Task: estimate the DFT (LDA) result for GeC2O6 (space group C222).
Answer: CBM effective mass 0.84 m₀

Q: What does DFT (r2SCAN) give for Mn3Cu3Sn2 (space group Amm2)?
A: The N(E) within ~0.4 eV of E_F is 0.559 states/eV per atom, the spin polarisation near the Fermi level is -37.76 % and the largest on-site spin moment is 3.584 Bohr magnetons.

Task: estimate the GFN1-xTB (tight binding) result for SnSi4C3Ge2 (space group Cm).
Answer: N(E) within ~0.4 eV of E_F 0.206 states/eV per atom

Q: What does revPBE+D3(BJ) give for a freestanding sheet of zinc thiogallate (ZnGa2S4) (space group R-3m) (1 layer thick)?
A: The directionally averaged hole effective mass (harmonic mean) is 0.600 m₀.

Task: estimate the DFT (r2SCAN) result for the S_{N} defect in a sheet of boron nitride (BN) (1-in-16 replacement).
Answer: M_tot per cell 1 Bohr magnetons and largest on-site spin moment 0.048 Bohr magnetons

Q: What does DFT-PBE give for ordered Sn0.5Ge0.5 (space group P-3m1)?
A: The E_form is 0.12 eV/atom.

Q: What does PBE+D3(BJ) give for a sheet of vulcanite (CuTe) (space group Pmmn) (1 layer)?
A: The cleavage energy E_cl is 0.57 J/m².

Q: What does DFT-PBE give for Sn2Ge2TeSe3 (space group Cm)?
A: The E_form is -0.31 eV/atom.

Q: What does DFT-PBEsol give for Cd3ZnTeS3 (space group R3m)?
A: The polycrystalline P-wave velocity is 4.019 km s⁻¹, the transverse wave speed c_T in a polycrystalline solid is 1.891 km s⁻¹ and the Debye characteristic temperature from elastic data is 215.5 K.

Task: estimate the DFT-PBEsol result for LaRhSn (space group P-62m).
Answer: E_form -0.90 eV/atom

Q: What does vdW-DF-cx give for Al4AsN3 (space group Pm-3m) (remark: doubtful: it includes the strain energy of another functional's geometry)?
A: The AlN–AlAs mixing energy (Fm-3m endmembers as reference) is 752.9 meV atom⁻¹.

Q: What does MACE-MPA-0 (machine-learned potential) give for PdNiBi2 (space group P-3m1)?
A: The polycrystalline shear modulus in the Voigt-Reuss-Hill approximation is 30.21 GPa, the aggregate Young's modulus Y (VRH) is 80.48 GPa, the elastic constant C11 is 116.8 GPa, the elastic constant C12 is 69.12 GPa, the elastic constant C13 is 58.12 GPa and the elastic constant C33 is 114.9 GPa.